LaPtGa (Pnma), r2SCAN structure, axes b < a < c by HSE → mean Fermi velocity 5.00 ×10⁵ m/s
B2 AuCd, r2SCAN structure by r2SCAN+SOC (remark: the lattice has imaginary phonons at 295 K in one or more functionals) → mean Fermi velocity 15.5 ×10⁵ m/s
La4C2Br5 (Immm), r2SCAN structure, axes a < b < c by LAK (remark: without dispersion, so weakly bound layers or chains may lie too far apart) → mean Fermi velocity 4.40 ×10⁵ m/s
LuNiSi2 (Cmcm), r2SCAN structure, axes a < c < b by r²SCAN → mean Fermi velocity 7.09 ×10⁵ m/s
TaZn2 (P6_3/mmc), r2SCAN structure by GGA-PBEsol → mean Fermi velocity 3.68 ×10⁵ m/s
rhodplumsite (Rh3Pb2S2), r2SCAN structure by r²SCAN → mean Fermi velocity 3.58 ×10⁵ m/s
BaMg4Ge3 (P4/mmm), r2SCAN structure by r²SCAN (remark: its Fermi surface is small, so slight doping could change this greatly) → mean Fermi velocity 4.02 ×10⁵ m/s
La3Ni4Si4 (Immm), r2SCAN structure, axes a < b < c by HSE → mean Fermi velocity 4.56 ×10⁵ m/s